First-principles data

Task: estimate the DD-r2SCAN result for the carbon–carbon complex (C_Si–C_N) in beta-Si3N4 (in its lowest form at each charge) (remark: its two charges lie on unlike sites or axes; not checked against measurements).
Answer: (0/−1) charge transition level above the VBM 2.91 eV, pressure coefficient of ε(0/-1) − E_V 36 meV/GPa and pressure coefficient of E_C − ε(0/-1) -22 meV/GPa

Task: estimate the HSE06 result for Ga on As's site near the interface of pseudomorphic In0.5Ga0.5As on InP(001) (9.6 Å into the In0.5Ga0.5As from interface 2, at a site bonded to 2 Ga + 2 In) (remark: one site in one model; one charge is only metastable; this method missed its lab check).
Answer: Fermi level position above the In0.5Ga0.5As VBM where the stable charge state changes between -1 and -2 0.77 eV, trap depth below the In0.5Ga0.5As conduction band edge, -1/-2 transition -0.25 eV, Fermi level position above the InP VBM where the stable charge state changes between -1 and -2 1.23 eV and trap depth below the InP conduction band edge, -1/-2 transition 0.09 eV

Q: What does r2SCAN molecular dynamics give for the recoil ejection of MgF from the surface of clean MgO(100) after replacing O with 2 F at 5.7 nm⁻² (kick along the outward normal to the group MgF as a whole with ligands that it shared with its neighbours, which has 1 Mg-O, 3 Mg-F and 2 F-Mg bonds to the surface and whose Mg lies 0.16 Å below the highest atom, 1.41 nm² cell at 0 K, one trajectory after a recoil of 16.85 eV)?
A: The net rise of the MgF over the first 6.25 fs is 0.540 angstrom, the net rise of the MgF over the first 12.56 fs is 1.05 angstrom, the net rise of the MgF over the first 18.97 fs is 1.55 angstrom, the net rise of the MgF over the first 25.47 fs is 2.01 angstrom, the net rise of the MgF over the first 33.14 fs is 2.51 angstrom and the net rise of the MgF over the first 41.96 fs is 3.03 angstrom.

Task: estimate the r2SCAN+rVV10 result for the etch step (*Ge)SiCl3 + H2O(g) → *GeH + SiCl3(OH)(g) (H2O breaking the last Si-Ge back bond) on H-terminated Ge(111) (one H per surface Ge atom) (1.25 nm² cell).
Answer: Si-O distance at the transition state (a bond that the reaction forms) 1.76 Å, Ge-H distance at the transition state (a bond that the reaction forms) 2.07 Å, oxygen–hydrogen separation in the transition state for the bond that breaks 1.05 angstrom, silicon–germanium separation in the transition state for the bond that breaks 3.16 angstrom and lower limit of the transition-state imaginary vibrational frequency 297 cm^-1